{"formula": "Al4As2PSb", "sg": "Pm", "xc": "B3LYP", "remark": "doubtful: it includes the strain energy of another functional's geometry", "energy of mixing ΔE_mix (reference states: Al4As3Sb and Al4P3Sb, both in space group Amm2) [meV/atom]": 3.687}